First-principles data

At the DFT-r2SCAN level, the zirconium titanium silicide ZrTiSi2 (#47) (at 4 GPa) shows a longest distance from Ti to its first shell of neighbours of 2.896 Å and a change in volume of -3.142 %.